DFT results

## B2 Ca1 H8 (P4<sub>2</sub>/m, tetragonal), neutral vacant H site (Vac<sub>H</sub>) (site 3 of 3), supercell of 44 atoms
DD-RSH-CAM results
remark: doubtful
computed widest gap near the Fermi level: 3.915 eV

## Ca1 H4 Pt1 (Immm, orthorhombic), (001) surface, 10.2 Å slab
LDA results
electron affinity: 4.86 eV

## Cl2 Co1 S2 (C2/m, monoclinic)
DD-RSH-CAM results
computed widest gap near the Fermi level: 2.023 eV
computed gap between filled and empty levels: 2.023 eV

## Ag3 Cs1 Se2 (C2/m, monoclinic)
HSE06 results
shortest distance between two atoms: 2.615 Å

## Ca1 O2 (C2/c, monoclinic)
WC results
volume: 12.2 Å³/atom

## Hf4 Se8 Te2 Zr1, neutral vacant Se site (Vac<sub>Se</sub>) (site 8 of 8) in a sheet, pure-element reservoirs, 30-atom supercell
GGA-PBEsol results
formation energy: 3.17 eV

## Cd1 Cu2 Pt4 Sc8 Zn1 (P2/m, monoclinic)
GGA-PBEsol results
formation energy: -0.79 eV/atom

## Cu3 Zn1 (C2/m, monoclinic), neutral vacant Cu site (Vac<sub>Cu</sub>) (site 2 of 3), in the zinc-rich limit, using a cell of 32 atoms
r2SCAN+D3(BJ)-ATM results
formation energy: 0.93 eV

## Ca5 Ge1 Pd2 (Fmmm, orthorhombic), neutral vacant Pd site (Vac<sub>Pd</sub>) (site 2 of 2), pure-element reservoirs, 32-atom supercell
r2SCAN+SOC results
remark: doubtful: it includes the strain energy of another functional's geometry
formation energy: 1.83 eV

## Pd2 Si1 Yb1, (010) thin film, approximately 10 Å thick, with Pt on the outermost Pd sites
GGA-PBEsol results
mean distance to the nearest neighbour: 2.490 Å
height between the outermost atoms: 9.300 Å
distance from a replaced site to the nearest atom of the rest of the film: 2.332 Å

## Br1 Cs1 F2 Sn1 (Cm, monoclinic)
HSE06 results
computed widest gap near the Fermi level: 3.780 eV
computed gap between filled and empty levels: 3.780 eV

## Cd1 Mg2 O4 Zn1 (I-42m, tetragonal), (100) surface, 9.4 Å slab
MACE-MPA-0 (machine-learned potential) results
surface energy: 2.05 J/m2

## Au3 V2 (P4/nmm, tetragonal), (110) surface, 4.6 Å slab
GGA-PBEsol results
remark: not the ground state
largest spin moment on one atom: 1.830 μB

## Nb1 O1 Sc3 (R-3m, rhombohedral), Sn substituting for Nb (Sn<sub>Nb</sub>), on 1 of 7 sublattice sites
r2SCAN+D3(BJ)-ATM results
substitution energy: -3.51 eV

## H4 Ni1 Rb2 (I4/mmm, tetragonal)
PET-OMat-S (machine-learned potential) results
shear modulus (Hill average): 6.64 GPa
Young's modulus (Hill average): 17.15 GPa
elastic constant C11: 21.14 GPa
elastic constant C12: 10.59 GPa
elastic constant C13: 7.81 GPa
elastic constant C33: 29.49 GPa

## anti-CdI2-type Ti<sub>2</sub>O (P-3m1, trigonal), Au substituting for Ti (Au<sub>Ti</sub>), Au doping level: 12.5%
PBEsol+DMFT results
largest lasting moment of a d shell in the paramagnet: 0.218 μB
largest instantaneous moment of a d shell: 1.589 μB